First-principles data

Formula	Space group	Functional	Spin polarisation of the current, negative for the minority spin [%]	Lowest plasma frequency of any direction [eV]	Highest plasma frequency of any direction [eV]	Resistivity times mean free path [10⁻¹⁶ Ω m²]	Resistivity times mean free path, along the best axis [10⁻¹⁶ Ω m²]	Resistivity times mean free path, along the worst axis [10⁻¹⁶ Ω m²]
beta1-Cu3Al	Fm-3m	r2SCAN	0.00	9.25	9.25	7.2	7.2	7.2
B2 ScAl	Pm-3m	r2SCAN	0.00	3.67	3.67	19.6	19.6	19.6